Compound, Symmetry, Case, Functional, Remark, Formation energy at the VBM for charge state +1 [eV], Formation energy at the VBM for charge state 0 [eV], Formation energy at the VBM for charge state -1 [eV], Formation energy at the VBM for charge state -2 [eV], Formation energy ΔEf with the Fermi level at the center of the bandgap [eV]
alpha-quartz SiO2, P3221, "Pt on Si's site, in the growth that favours it most, with chemical potentials relative to the elements of 0 eV for Pt and -6.86 eV for Si", r2SCAN with HSE06 band edges, not converged with the cell's size; not checked against measurements, 2.73, 4.44, 8.16, 13.67, 4.26